DFT results

compound; space group; system; functional; remark; calculated electronic band gap [eV]; experiment
(1 0 0)-oriented orthorhombic mercury selenide surface; Pmn2_1; 7.9 Å film; sX-LDA; doubtful: a label or description may not fit the structure that was computed; 0.99; bulk HgSe (F-43m): band gap 0.0 eV (zero-gap material)
rhombohedral CdAt2; R-3m; two-dimensional crystal, 3 layers; r2SCAN+D3(BJ); -; 2.03; -
AuAl8; I4/mmm; (001) surface, 8.0 Å film; HSE03; -; 0.00; -
hexagonal SnZnSeTe; P6_3mc; -; sX-LDA; -; 0.72; -
orthorhombic yttrium platinum silicide (YPt2Si); Pnma; (1 0 0) slab, 3.6 Å film; LDA; -; 0.00; -
CaPdNiP2; I-4m2; (100) surface, 8.0 Å film; r2SCAN; -; 0.00; -
CN; Pnnm; -; TPSS; -; 4.20; -
orthorhombic WRh3 intermetallic; Pmmn; (1 0 0) slab, 8.6 Å film; r2SCAN; -; 0.00; -
Ta2W3Mo2; R-3m; (10-11) surface, 11.4 Å film; HSE06; -; 0.00; -
tetragonal Au5Sn4 intermetallic; I4/m; (0 0 1) slab, 6.1 Å film; r2SCAN; -; 0.00; -
RuPt5; P4/mmm; (110) surface, 3.9 Å film; HSEsol; -; 0.00; -
(0 1 0)-oriented monoclinic Cd3Zn2S3Te2 surface; Cm; 6.3 Å film; HSE06; -; 2.66; -